DFT results

At the HSE03 level, In3GaS6 [P1] shows a median energy of the optical transitions of 6.554 eV.
At the DFT (r2SCAN) level, Mg2SbAs3 [Cmc21] shows a median energy of the optical transitions of 3.546 eV.
According to TASK, Mg2AgGaS4 [I-42m] has a median energy of the optical transitions of 8.400 eV.
According to r²SCAN+rVV10, SnGeO3 [R-3] has a median energy of the optical transitions of 7.378 eV.
According to hybrid DFT (HSE06), RhBiS [P213] has a median energy of the optical transitions of 3.092 eV.
According to HSE06+BSE, ullmannite-type IrBiSe has a median energy of the optical transitions of 3.103 eV.
At the hybrid DFT (HSE06) level, Ba2MgH6 [P-3m1] shows a median energy of the optical transitions of 7.242 eV.
According to MS-B86bl, RaNa2SiS4 [I-42m] has a median energy of the optical transitions of 7.276 eV.